Calculated properties

reaction MoH2Cp2(g) + 2 NH3(g) → Mo(s) + 4 C2H4(g) + 2 HCN(g)
functional: ωB97M(2) with measured sublimation enthalpies
remark: the same calculation in ωB97M-V missed its lab check
enthalpy change of the reaction at 298 K: 3.44 eV

reaction Ru(C6H6)(chd)(g) + 6 N2H4(g) → Ru(s) + 12 HCN(g) + 13 H2(g), chd: 1,3-cyclohexadiene
functional: ωB97M(2) with measured sublimation enthalpies
remark: the same calculation in ωB97M-V missed its lab check
enthalpy change of the reaction at 298 K: 8.70 eV